Computed values

SevenNet-0 (machine-learned potential) predicts that a neutral Se_Zn center in tetragonal Li₂ZnOSe (P4/mmm, no. 123) (40-atom cell, from the pure elements) has an E_form of 2.53 eV.
PET-OMat-S (machine-learned potential) predicts that a neutral V_Zn center in defect chalcopyrite ZnGa₂S₄ (35-atom cell, from the pure elements) has an E_form of 3.92 eV.
SevenNet-l3i5 (machine-learned potential) gives a neutral F interstitial in Ga3Sb2As (Imm2) (30-atom cell, from the pure elements) an E_form of -2.21 eV.
GFN1-xTB (tight binding) gives a neutral V_Ru center in Ru (36-atom cell, from the pure elements) an E_form of 0.82 eV.
DFT (PBEsol) predicts that a neutral V_O center (site 4 of 4) in orthorhombic ZrHf₃O₈ (Pmmm, no. 47) (24-atom cell, from the pure elements) (remark: doubtful) has an E_form of 7.08 eV.
PBE+D3(BJ) predicts that a neutral Cd_Pb center in trigonal PbCdI₄ (P3m1, no. 156) (24-atom cell, from the pure elements) has an E_form of 0.24 eV.
PET-OMAD-S+D3(BJ) (machine-learned potential) gives a neutral V_Ga center (next to 1 As and 3 P) in CuPt-ordered Ga₂PAs (28-atom cell, from the pure elements) an E_form of 3.92 eV.
MACE-MPA-0 (machine-learned potential) gives a neutral Sc_In center in hexagonal ScInO₃ (P6₃/mmc, no. 194) (30-atom cell, from the pure elements) an E_form of -4.56 eV.
MACE-MPA-0 (machine-learned potential) gives a neutral V_Al center (site 4 of 5) in orthorhombic GaAl₇N₈ (Pmm2, no. 25) (32-atom cell, from the pure elements) an E_form of 8.26 eV.
r2SCAN meta-GGA predicts that a neutral Hᵢ center in hexagonal close-packed Os (under +1.5% of biaxial strain in the (0001) plane, 36-atom cell, from the pure elements) (remark: doubtful: it includes the strain energy of another functional's geometry) has an E_form of 0.82 eV.
MACE-MPA-0 (machine-learned potential) predicts that a neutral V_N center (site 1 of 6) in trigonal Y₃Sc₂AlN₆ (P3m1, no. 156) (36-atom cell, from the pure elements) has an E_form of 2.20 eV.
MACE-MPA-0 (machine-learned potential) predicts that a neutral V_O center in tetragonal YZnAsO (P4/nmm, no. 129) (32-atom cell, from the pure elements) has an E_form of 5.79 eV.
DFT (PBEsol) predicts that a neutral V_Ni center (site 4 of 4) in monoclinic Ni₄SiGe₃ (Pm, no. 6) (32-atom cell, from the pure elements) has an E_form of 1.35 eV.
r2SCAN+rVV10 predicts that a neutral As-on-Sb antisite in Ga3Al3As5Sb (P3m1) (48-atom cell, from the pure elements) (remark: doubtful: it includes the strain energy of another functional's geometry) has an E_form of -0.66 eV.
DFT (PBE) gives a neutral V_O center (next to 2 Sn) in orthorhombic Ba₂TiSnO₆ (Amm2, no. 38) (30-atom cell, from the pure elements) (remark: doubtful: it includes the strain energy of another functional's geometry) an E_form of 3.58 eV.
MACE-MPA-0 (machine-learned potential) gives a neutral Tiᵢ center in orthorhombic BaSrTiSnO₆ (Pmm2, no. 25) (30-atom cell, from the pure elements) an E_form of 3.62 eV.
PBEsol+D3 gives a neutral Pᵢ center in tetragonal AlPS₂Se₂ (P-4, no. 81) (24-atom cell, from the pure elements) (remark: doubtful: it includes the strain energy of another functional's geometry) an E_form of 1.08 eV.
TPSS predicts that a neutral Hf-on-Ti antisite (site 1 of 2) in HfTi3O8 (Cmmm) (24-atom cell, from the pure elements) (remark: doubtful: it includes the strain energy of another functional's geometry) has an E_form of -1.15 eV.
rev-vdW-DF2 predicts that a neutral V_S center (site 1 of 4) in monoclinic NbMo₃S₄Se₄ (Pm, no. 6) (24-atom cell, from the pure elements) has an E_form of 3.00 eV.
DFT (PBEsol) gives a neutral V_Ti center in tetragonal TiZrN₂ (P4/mmm, no. 123) (32-atom cell, from the pure elements) an E_form of 3.09 eV.
DFT-LDA gives a neutral V_Ge center (site 2 of 2) in monoclinic Ge₃SiO₈ (C2/m, no. 12) (36-atom cell, from the pure elements) (remark: doubtful: it includes the strain energy of another functional's geometry) an E_form of 12.09 eV.
SevenNet-l3i5 (machine-learned potential) gives a neutral V_C center in tetragonal Ti₃CN₂ (I4/mmm, no. 139) (30-atom cell, from the pure elements) an E_form of 0.99 eV.
r2SCAN meta-GGA gives a neutral Ge_Si center (site 3 of 4) in monoclinic Ge₃Si₇ (C2, no. 5) (30-atom cell, Ge-rich) an E_form of 0.02 eV.
DFT (PBE) predicts that a neutral Snᵢ center in wurtzite SnC (P6₃mc, no. 186) (36-atom cell, C-rich) has an E_form of 7.14 eV.
PBE+D3(BJ) gives a neutral Te vacancy in trigonal Te (P3121) (27-atom cell, from the pure elements) (remark: doubtful) an E_form of 0.76 eV. As measured, Te (P3121) has a vacancy formation energy of 0.8 eV (single crystal, approximate, from quenched-in acceptor concentration attributed to vacancies, quenching).
MACE-MPA-0 (machine-learned potential) predicts that a neutral Ba vacancy in a sheet of BaSnF4 (24-atom cell, from the pure elements) has an E_form of 9.01 eV.
MACE-MPA-0 (machine-learned potential) predicts that a neutral V_N center (next to 6 Hf) in rhombohedral Hf₃Zr₂N₅ (R-3m, no. 166) (30-atom cell, from the pure elements) has an E_form of 3.33 eV.
PET-OMAD-S (machine-learned potential) predicts that a neutral Si vacancy (site 1 of 2) in Ge2Si3O10 (C2) (30-atom cell, from the pure elements) has an E_form of 11.98 eV.
DFT (PBEsol) predicts that a neutral Hᵢ center in cubic NiIn₂ (Fm-3m, no. 225) (24-atom cell, Ni-rich) has an E_form of 0.30 eV.
MACE-MPA-0 (machine-learned potential) gives a neutral V_Li center in cubic LiPd₂Sb (Fm-3m, no. 225) (32-atom cell, from the pure elements) an E_form of 1.46 eV.
DFT (PBEsol) gives a neutral V_Ge center in orthorhombic PtPdGeSi (Pmc2₁, no. 26) (32-atom cell, from the pure elements) an E_form of 1.06 eV.
DFT (PBEsol) predicts that a neutral Ni vacancy (site 3 of 4) in RuNiSi (Pm) (24-atom cell, from the pure elements) has an E_form of 1.46 eV.